Experimentally, AlN (wurtzite, P63mc) has an electron affinity of 1.9 eV (298 K). At the HSE06 level, the (100) face of AlN (Fm-3m) (outermost layer AlN, subsurface AlN, from the bulk band edges) shows an electron affinity of -0.83 eV.

At the HSE06 level, the (110) surface of Cs3MgH5 (I4/mcm) (ending in half a plane of Cs2H2 over Cs, from the bulk band edges) shows an electron affinity of 0.21 eV.

According to HSE06, the (110) surface of SrRh2F11 (I4/mcm) (ending in 4 F over Rh2F4, from the bulk band edges) has an electron affinity of 9.20 eV.

According to r²SCAN+rVV10, the (01-1) face of AgBSe2 (P-1) (outermost layer Se, subsurface Ag, from the bulk band edges) has an electron affinity of 4.03 eV.